DFT results

Sc3Ni2 intermetallic (space group P-1), (01-2) surface, no spin / r2SCAN / surface energy σ 1.4 J/m2
lead zinc sulfide PbZn26S27 (space group F-43m) / r²SCANh / volumetric mass density 4.25 g/cm³ / decomposition energy (negative if stable) 32 meV/atom
titanium vanadium carbide Ti3VC4 (space group Cmmm), dilute B dopant / r2SCAN / ΔH_sol(B on C site) 0.61 eV / heat of solution of boron on the carbon sublattice at the solubility limit 1.31 eV / volume change per B atom substituting for C 2.0 Å³
WVAsP(011) slab (space group Pmn21) / r2SCAN (remark: on the P side of (011), O next to V, H to P) / r2SCAN energy of H2O fragments coadsorbed on neighboring sites -1.39 eV
lanthanum nickel germanide LaNi2Ge2 (space group I4/mmm) / r2SCAN / atomic volume 17 A^3/atom
zirconium mononitride (ZrN) (space group P63/mmc) / PBEsol / shear elastic modulus 175 GPa / Young's modulus 431 GPa; vs experimental value: ZrN (cubic rocksalt, Fm-3m): shear modulus 157 GPa; ZrN (fcc, Fm-3m): Young's modulus 510 GPa
yttrium zinc telluride Y2Zn2Te (space group R-3m) / r2SCAN / E_form -0.9 eV atom⁻¹
HfGeSe3 (space group Pnma) / r²SCAN+rVV10 / E_form -1.0 eV atom⁻¹
BaCuSn2 (space group Cmcm), (150) surface / r2SCAN / surface energy σ 0.6 J/m2
ScTi2N2 (space group R-3m) / r2SCAN / E_form -1.7 eV atom⁻¹
sigma-IrNb2(101) slab / r²SCAN+rVV10 / surface energy σ 3.1 J/m2
CaAg5Al7 intermetallic (space group Imm2), (101) surface / the study of adsorption in HSE06+D4 (starting from r²SCAN's structures) (remark: on one of two sides that nearly tie) / E_ads(COOH) − E_ads(HCOO) (HSE06+D4) 1.16 eV / HCOO adsorption energy (HSE06+D4) -2.77 eV
Ba15MoP48 (space group P1) / r²SCANh / atomic volume 25 A^3/atom
bismuth scandium telluride BiSc6Te5 (space group C2/m) / r²SCAN+rVV10 / volumetric mass density 6.08 g/cm³ / decomposition energy (negative if stable) 63 meV/atom / E_coh 4.58 eV atom⁻¹ / electronic DOS g(EF) 0.67 per eV per atom
Ni3N (space group P6322), interstitial N / r2SCAN / binding energy (BE) of one additional N atom -1.26 eV / excess volume of the cell with one added N atom over the pristine cell 7.7 Å³ / change in total magnetic moment of the cell on adding one N atom 0.00 μB
cobalt beryllium germanide Co4Be3Ge (space group P4/mmm), (113) surface, no spin / r²SCAN+rVV10 / work function φ 4.8 eV